DFT results

Task: estimate the HSE06 hybrid DFT result for the point defect Se_{C} in diamond (carbon) (most stable configuration of each charge state).
Answer: transition level above valence band (+2/+1) 2.91 eV, pressure coefficient of the transition level's height above the valence band (+2/+1) 4 meV/GPa and pressure coefficient of the transition level's depth below the conduction band (+2/+1) 1 meV/GPa